{"formula": "Cs2GeF2Cl4", "sg": "I4/mmm, No. 139", "xc": "HSEsol+SOC", "calculated band gap [eV]": 4.70}
{"formula": "Ca2Ag2SeTeF2", "sg": "P4mm", "xc": "HSE", "calculated band gap [eV]": 1.70}
{"formula": "K2Pd3Te4", "sg": "Fmmm", "case": "(001) surface, 13.5 Å film", "xc": "HISS", "calculated band gap [eV]": 1.15}
{"formula": "Zr3Rh2NiGa3", "sg": "P-62m, No. 189", "xc": "r²SCAN", "calculated band gap [eV]": 0.00}
{"formula": "Sr2Sn2ZnCdSb4", "sg": "Cm, No. 8", "xc": "HSE", "calculated band gap [eV]": 0.00}
{"formula": "Cu3AgHg2Sn2S4Se4", "sg": "P1", "xc": "GGA-PBEsol", "calculated band gap [eV]": 0.00}
{"formula": "Fe2Al(001)", "sg": "I41/amd, No. 141", "case": "t_film = 11.2 Å", "xc": "GGA-PBEsol", "calculated band gap [eV]": 0.00}
{"formula": "Mn3N(11-20)", "sg": "P-6m2, No. 187", "case": "t_film = 5.1 Å", "xc": "HSE", "calculated band gap [eV]": 0.00}
{"formula": "KNO2", "sg": "P21/c", "xc": "HSE", "calculated band gap [eV]": 4.62}
{"formula": "ZrSn2S2Se4", "sg": "Cm, No. 8", "xc": "vdW-DF2", "calculated band gap [eV]": 0.27}
{"formula": "RbK2P(110)", "sg": "Fm-3m, No. 225", "case": "t_film = 8.4 Å", "xc": "MS1", "calculated band gap [eV]": 0.34}
{"formula": "half-Heusler ScRhTe", "xc": "GW (G0W0 from HSE06)", "calculated band gap [eV]": 0.83}
{"formula": "MgLaAgIn", "sg": "F-43m, No. 216", "xc": "optB86b-vdW", "calculated band gap [eV]": 0.00}
{"formula": "CdHg4SeTe4", "sg": "P1, No. 1", "xc": "DFT-LDA", "calculated band gap [eV]": 0.00}
{"formula": "Mg4Rh2PtAu(10-10)", "sg": "R-3m, No. 166", "case": "t_film = 5.1 Å", "xc": "BEEF-vdW", "calculated band gap [eV]": 0.00}
{"formula": "Na2CdBr4", "sg": "Cmmm, No. 65", "xc": "DD-r²SCANH", "calculated band gap [eV]": 5.93}
{"formula": "Nb8Au(110)", "sg": "I4/mmm, No. 139", "case": "t_film = 13.7 Å", "xc": "HISS", "calculated band gap [eV]": 0.00}
{"formula": "Mn2Fe3Co2(110)", "sg": "C2/m, No. 12", "case": "t_film = 3.8 Å", "xc": "HSE", "calculated band gap [eV]": 0.00}
{"formula": "Co3PdNi", "sg": "Cmcm, No. 63", "xc": "BEEF-vdW", "calculated band gap [eV]": 0.00}
{"formula": "Ti5CuAl4", "sg": "P4/mmm, No. 123", "xc": "HSE", "calculated band gap [eV]": 0.00}
{"formula": "In4GaTe3Se2(010)", "sg": "R3m, No. 160", "case": "t_film = 8.4 Å", "xc": "r²SCAN", "calculated band gap [eV]": 0.00}
{"formula": "CaYTeSe", "sg": "R3m, No. 160", "xc": "HSE", "calculated band gap [eV]": 0.00}
{"formula": "In6Al7(10-11)", "sg": "R-3m, No. 166", "case": "t_film = 9.5 Å", "xc": "HSE", "calculated band gap [eV]": 0.00}
{"formula": "SrLaZn2Si2(11-20)", "sg": "P-3m1, No. 164", "case": "t_film = 4.2 Å", "xc": "GGA-PBEsol", "calculated band gap [eV]": 0.00}